First-principles data

| crystal | space group | system | method | remark | result |
|---|---|---|---|---|---|
| gas-phase dissociative electron attachment e⁻ + InMe3(NMe3) → InMe2(NMe3) + CH3⁻ | - | - | r2SCAN-D4//ωB97X-D3(BJ) | not checked against measurements | thermochemical threshold energy at 0 K 2.68 eV |
| 2H-WSe2 | P63/mmc | interstitial B | HSE06 | a lower state may be missing; a charge may not be stable; this method missed its lab check on levels | zero phonon line (hole capture at charge -1) 0.77 eV; relaxation energy (hole capture at charge -1) 0.28 eV; mean phonon energy (hole capture at charge -1) 56 meV; classical barrier to nonradiative capture (hole capture at charge -1) 0.22 eV; emission peak if radiative (hole capture at charge -1) 0.49 eV; emission width at 300 K (hole capture at charge -1) 0.33 eV |
| Hf₀.₅Zr₀.₅O₂:Ce (Pca2₁, Ce on 6.25% of cation sites) | - | film orientation (001), biaxial strain -1%, one Hf₁₅Zr₁₅Ce₂O₆₄ SQS, switching path: uniform, via tetragonal | r2SCAN+rVV10 | - | volume per cation site (at the transition state) 33.56 Å³; calculated band gap (at the transition state) 2.66 eV |
| SrBr + Br⁺ + 2e⁻ channel in the electron ionization of gas-phase SrBr₂ | - | - | ωB97M-V//ωB97X-D3(BJ) | not checked against measurements | thermochemical threshold energy at 0 K 16.04 eV |
| the gas-phase dissociation SiH(NsBu2) → Si(NsBu2) + H | - | - | PBE0-D3(BJ)//ωB97X-D3(BJ) | not checked against measurements | bond dissociation energy at 0 K 3.07 eV |
| otherwise hydrogen-saturated 2×1 silicon (001) surface | - | band of the Ge-H stretch of GeH2 bonded to two Si (the higher in wavenumber of 2 such; one mode per cell) at the reacting site before the step Cl* + H* → HCl(g) (with one atom from each of two neighbouring top atoms that aren't dimerised (GeH-Cl and GeH-H); each site atom also has an outer H), computational cell 2.4 nm² in area | r2SCAN+rVV10 | not checked against measurements; this method's intensities are noisy on Si and Ge, and weak ones by twofold or more | infrared intensity (per cell, field normal to the surface) 2.6 km/mol |
| β-ZrF₄(100) bearing one additional ZrF₄ unit | - | reaction Zr(NMe2)2* + 2 F* → ZrF2(NMe2)2(g) at the added Zr atom (originally bonded to 6 F), periodic surface cell, 1.54 nm² in area | RPBE//r2SCAN+rVV10 | not checked against measurements; a state may be metastable | desorption energy of the etch product -0.21 eV |
| the gas-phase dissociative electron attachment e⁻ + SiF(OH) → SiF + OH⁻ | - | - | CCSD(T)//ωB97X-D3(BJ) | not checked against measurements | thermochemical threshold energy at 0 K 3.73 eV |
| hydroxylated m-ZrO₂(-111) surface (4.5 bridging OH/nm²) | - | H2O adsorbed on a full inhibitor layer of bis(dimethylamino)dimethylsilane (bound by SiMe2(NMe2)2 + H* → SiC4H12N* + C2H7N; 2.3 per nm²), 1.33 nm² of surface per supercell | r2SCAN+rVV10 | - | change in the cell's dipole moment on adsorption (positive if its positive end points outward) 0.08 e Å; zero-point correction to the adsorption energy 0.11 eV; harmonic entropy of adsorption (250 °C, 1 bar) -155 J/(mol K) |
| boron-doped amorphous silica (4 B per 15 Si, Si₃₀B₈O₇₂ supercell) | - | reaction B-O + H2O → B-OH + H-O of one molecule with one B-O bond, for cleavage of one typical 1.36 Å bond between the B under attack (bound to 3 O) and the departing O (bound to 1 B and 1 Si, bond angle 125°) | PBE0-D3(BJ) on r2SCAN+rVV10 geometries | barely checked against measurements; the glass is a bond-switching model; probably about 0.2 eV too low, to judge by coupled cluster on molecules | transition-state energy (relative to the free gas and the empty glass) 0.72 eV; activation barrier (from the molecule's lowest state beside the bond) 1.09 eV |
| wet-etch reaction in which HF in water breaks the Si-Si bond of silicon modeled as a Si(OH)₃-SiH₃ cluster | - | associative attack at 1 molar etchant, with 2 more water molecules included explicitly | DLPNO-CCSD(T)/CBS//B3LYP-D4 plus ωB97M-V/SMD solvation | this method missed its lab check | Gibbs energy barrier at 25 °C (largest rise from the reactants or any minimum reached first) 95.5 kJ/mol; log10 of the Eyring rate per bond in s⁻¹ (25 °C, 1 mol/L of etchant) -3.9 |
| w-AlN with Zn at 12.5% of the metal sites and charge-balancing vacancies at 4.17% of the N sites | - | 0 GPa, Al₄₂Zn₆N₄₆ quasirandom supercell, single configuration | r2SCAN | - | static permittivity perpendicular to c (at fixed strain) 7.96; static permittivity along c (at fixed strain) 9.58 |
| Cu at the Σ5 (210)[001] symmetric tilt grain boundary in fcc Al | - | interstitial, 5.61 solute atoms per nm² | LAK + Landauer transport | the same calculation in r2SCAN missed its lab check on pure metals' clean boundaries; may not be converged | specific resistance added to the clean boundary's -0.025 fΩ m²; specific resistance 0.424 fΩ m²; mean electron reflection probability 37.0 %; Landauer conductance per area 0.8724 ×10¹⁵ S/m² |
| SiF4 adsorbed on fluorinated rutile TiO2(110), with 5.2 terminal F and 5.2 bridging F per nm² | - | coverage 0.87 per nm², intact | ωB97M-V//r2SCAN+rVV10 | not checked against measurements; depends on the slab's thickness; the surface is metastable, as it has a lower form | adsorption energy (negative if bound) -0.29 eV |
| bare TiN(100) | - | reaction [C4H7O]* + Ru(EtCp)(dmpd) → dmpd* + [C4H7O]Ru(EtCp)* (Ru(EtCp)(dmpd) = (2,4-dimethylpentadienyl)(ethylcyclopentadienyl)ruthenium) at a full inhibitor layer of butanal (bound by butanal → C4H7O* + ½ H2; 5.6 per nm²), less one molecule per cell,, 1.78 nm² cell, gas at 10 Pa | transition-state theory on rev-vdW-DF2//r2SCAN+rVV10 | not checked against measurements; a structure isn't fully relaxed; from a constrained structure, not a true saddle; with estimated vibrations | Arrhenius activation energy of the reaction from the adsorbed state (250 °C) 5.03 eV; log10 of the rate constant of the reaction from the adsorbed state in s⁻¹ (250 °C) -34.9; log10 of the reaction probability per collision (250 °C) -49.3 |
| aqueous equilibrium [VO2(H2O)4]⁺ + Cl⁻ + H⁺ ⇌ [VOCl(OH)(H2O)3]⁺ + H2O | - | - | DLPNO-CCSD(T)/CBS//B3LYP-D4 plus ωB97M-V/SMD solvation with no outer waters and a literature proton hydration energy | not checked against measurements, and ωB97M-V/SMD's mean absolute error on binding constants is 8.1 log units | log10 of the equilibrium constant at 25 °C -0.6 |
| bare Mo(110) slab | - | reaction [C2H5O]* + Mo(PhEt)2 → [C2H5O]Mo(PhEt)* + PhEt (Mo(PhEt)2 = bis(ethylbenzene)molybdenum) at a full inhibitor layer of ethanol (bound by EtOH → C2H5O* + ½ H2; 5.9 per nm²), in-plane cell area 1.54 nm², pressure of the gas 10 Pa | transition-state theory on rev-vdW-DF2//r2SCAN+rVV10 | not checked against measurements; from a constrained structure, not a true saddle; the final products' energy is unknown; with estimated vibrations | log10 of the net rate per site in s⁻¹, ignoring competing reactions (150 °C) -44.9; log10 of the net rate per site in s⁻¹, ignoring competing reactions (250 °C) -36.8; log10 of the net rate per site in s⁻¹, ignoring competing reactions (350 °C) -31.2 |
| third intermediate in the aqueous cleavage of the Si-N bond of Si(NH2)F2-NH2 (a cluster model of silicon nitride) by water | - | 3 further explicit waters, in pure water, associative path; at this point: adduct | ωB97M-V/SMD//B3LYP-D4 | - | Si-N Wiberg bond order (bond to the leaving group) 0.44; intrinsic atomic orbital charge on the central Si 1.92 e; intrinsic atomic orbital charge on the leaving N -0.78 e; Si-O Wiberg bond order (new bond) 0.69 |
| the gas-phase dissociation Cr(PF3)2⁺ → Cr(PF3) + PF3⁺ | - | - | ωB97M-V//ωB97X-D3(BJ) | not checked against measurements | dissociation energy at 0 K 6.25 eV |
| SiO₂/Si₀.₇₅Ge₀.₂₅(001) stack with the Si₀.₇₅Ge₀.₂₅ coherently strained to silicon | - | Si atom (bonded to 4 O at 1.53 to 1.69 Å; 1.5 Å from the defect's centre; 4.0 Å into the amorphous SiO2 from the interface) at an O dangling bond (backed by one Si) (charge -1; 5.5 Å into the amorphous SiO2 from the interface) in a stack | r2SCAN ΔSCF on HSE06 geometries | atoms' shifts narrowly missed their lab check; one small model of the interface; the alloy is an ordered stand-in; the frozen core made Si's shifts 12% too large in test molecules | core-level Si 2p binding-energy shift (relative to the same atom without the defect) -2.70 eV |
| amorphous InGaZnO4 with 6.9 OH per nm² | - | reaction O-Ti(NMe2)3* + H2O → O-Ti(NMe2)2(OH)* + HNMe2 (co-reactant's ligand exchange; following O-H* + Ti(NMe2)4 → O-Ti(NMe2)3* + HNMe2; the grafted Ti is bonded to two O of the surface), 1.16 nm² cell | transition-state theory on r2SCAN+rVV10 | this method missed its lab check on barriers; a higher saddle may lie on the way; one patch of a glass that a learned potential made; the products lie above the transition state | log10 of the rate of crossing the barrier in s⁻¹ (from the gas at 1 Torr, per free site, 200 °C) 4.6; log10 of the rate of crossing the barrier in s⁻¹ (from the gas at 1 Torr, per free site, 300 °C) 4.0; log10 of the rate of crossing the barrier in s⁻¹ (from the gas at 1 Torr, per free site, 400 °C) 3.7; log10 of the rate constant of crossing the barrier in s⁻¹ (from the adsorbed state, 100 °C) 3.4; log10 of the rate constant of crossing the barrier in s⁻¹ (from the adsorbed state, 200 °C) 5.3; log10 of the rate constant of crossing the barrier in s⁻¹ (from the adsorbed state, 300 °C) 6.5 |
| gaseous PtO | - | name: platinum monoxide | PBE0-D3(BJ)//ωB97X-D3(BJ) | not checked against measurements; includes a large, rough spin-orbit shift | vertical electron affinity 2.07 eV; adiabatic electron affinity 2.08 eV; anion vertical detachment energy 2.15 eV |
| free-standing rock-salt (Fm-3m) AlN(100) slab with 6 cation layers | - | bare surfaces | r2SCAN+rVV10 | not checked against measurements | mean bond length in cation layer 1 (counted from the surface, mean of both faces) 2.011 Å; mean bond length in cation layer 2 (counted from the surface, mean of both faces) 2.021 Å; mean bond length in cation layer 3 (counted from the surface, mean of both faces) 2.014 Å |
| porous organosilica glass (SiCOH) with Me/Si = 2/3 (simulation cell: Si₂₇C₁₈O₄₅H₅₄) | - | reaction Si-CH3 + H2O → Si-OH + CH4 of one molecule with one Si-CH3 bond, one bond selected for low E_product, r = 1.84 Å, θ(Si–C–X) = 110°/111°/111°, nearest neighbors of attacked Si: 3 O and 1 C, of leaving C: 3 H and 1 Si | rev-vdW-DF2 on r2SCAN+rVV10 geometries | not checked against measurements; the glass is a bond-switching model | energy of the molecule beside the bond before it reacts (relative to the free gas and the empty glass) -0.09 eV |
| cubic aluminum arsenide | - | Al-on-As antisite (Al_As), charge-state-specific ground-state geometry | r2SCAN | not checked against measurements | relaxation volume (charge 0) 9.7 Å³; slope of the formation energy with tensile biaxial strain in the (001) plane (charge 0, minimum over orientations) -79 meV/%; slope of the formation energy with tensile biaxial strain in the (001) plane (charge 0, maximum over orientations) -33 meV/%; slope of the formation energy with tensile strain under uniaxial stress along [110] (charge 0, minimum over orientations) -39 meV/%; slope of the formation energy with tensile strain under uniaxial stress along [110] (charge 0, maximum over orientations) -16 meV/% |
| the Σ15 (5-12)[11-2] symmetric tilt grain boundary in fluorite NiSi2 | - | - | PBEsol + Landauer transport | the same calculation in r2SCAN missed its lab check on pure metals' clean boundaries | specific resistance 2.97 fΩ m²; mean electron reflection probability 63.0 %; Landauer conductance per area 0.2126 ×10¹⁵ S/m² |
| Si-O bond-breaking step in wet etching of SiO₂ (modeled by the Si(OH)₃-OSiH₃ cluster) by liquid water | - | +2 explicit H2O, pure H2O, associative | PBE0-D3(BJ)/SMD//B3LYP-D4 | this method missed its lab check | Gibbs energy barrier at 25 °C (largest rise from the reactants or any minimum reached first) 88.5 kJ/mol; log10 of the Eyring rate per bond in s⁻¹ (25 °C, in pure water) -2.7 |
| rhombohedral yttrium oxyfluoride | R-3m | Mo-on-Y substitution (Mo_Y) | DD-RSH-CAM | a charge may not be stable; the carriers may be the host's own | lowest stable charge -5 e |
| fcc iridium | Fm-3m | vacancy-assisted diffusion of substitutional Au on Ir sites, path: the lowest for long-range travel | PBEsol | - | migration barrier 2.87 eV |
| gaseous Ru(allyl)I | - | name: (allyl)iodoruthenium | PBE0-D3(BJ)//ωB97X-D3(BJ) | not checked against measurements; probably a little low, as the bonds to iodine come out too short | vertical electron affinity 1.67 eV; anion vertical detachment energy 1.84 eV |
| Ru₂Al₃ | I4/mmm | N bound to the Ru vacancy, N neighboring 5 Al, incl. Ru vacancy formation, μ_N from N₂(g), μ_Ru from pure Ru | r2SCAN | not checked against measurements | solution energy (without zero-point energy) 1.94 eV; solution energy (with zero-point energy) 1.96 eV |
| carbon-doped oxide (SiCOH) with one CH3 per Si (amorphous Si₂₂C₂₂O₃₃H₆₆ model) | - | one CO molecule, lowest-energy interstitial site of one cell, centre 1 Å from the nearest pristine host atom, shortest contact with the host O···H 2.65 Å | r2SCAN on r2SCAN+rVV10 geometries | not checked against measurements; the glass is a bond-switching model | solution energy (from the free gas, negative if bound) -0.05 eV |